First-principles data

At the DFT (r2SCAN) level, a Ga atom (bonded to 5 O; 3.85 Å from the defect) at an O vacancy holding two H (charge 0; as two H on metals; the missing O was bonded to 3 In and 1 Zn; nearest metals Zn at 1.9 Å, In at 2.2 Å, In at 2.2 Å, In at 2.3 Å and Zn at 3.0 Å) in amorphous InGaZnO₄ (remark: such values missed their lab check; a learned potential made the glass) shows a ⁷¹Ga QCC (C_Q) of 9.9 MHz and an asymmetry parameter η of the electric field gradient tensor of 0.46.